InSbTe₃ (Cmm2) by vdW-DF-C09 (remark: doubtful: it includes the strain energy of another functional's geometry) → energy difference ΔE with respect to the Cmc21 ordered configuration 21.11 meV per atom